Computed values

Cu(111) (clean surface), reaction [CH3O3S]* + Hf(NMe2)4 → NMe2* + [CH3O3S]Hf(NMe2)3* (Hf(NMe2)4 = tetrakis(dimethylamido)hafnium) at a full inhibitor layer of methanesulfonic acid (bound by MeSO3H → CH3SO3* + ½ H2; 5.4 per nm²), A = 1.48 nm², P = 10 Pa
functional: transition-state theory on rev-vdW-DF2//r2SCAN+rVV10
remark: not checked against measurements; a lower path may exist; an inhibitor lifts off the surface, over an unknown barrier; from a constrained structure, not a true saddle; includes a rearrangement of the surface; other bonds change too; the reference layer relaxed to a lower form; the top may be a constrained point on the way into the layer; with estimated vibrations
log10 of the rate constant of the reaction from the adsorbed state in s⁻¹ (250 °C): 2.2

amorphous HfO2 with 6.7×10¹⁴ OH/cm², reaction O-H* + Hf(MeCp)2Me2 → O-Hf(MeCp)Me2* + MeCpH (Hf(MeCp)2Me2 = dimethylbis(methylcyclopentadienyl)hafnium) at a full inhibitor layer of acetylacetone (enol) (bound by Hacac + OH* → C5H7O2* + H2O; 3.3 per nm²), less one molecule per cell,, A = 1.19 nm², P = 10 Pa
functional: transition-state theory on ωB97M-V//r2SCAN+rVV10
remark: not checked against measurements; from a constrained structure, not a true saddle; one patch of a glass that a learned potential made; with estimated vibrations
log10 of the rate constant of the reaction from the adsorbed state in s⁻¹ (250 °C): -27.2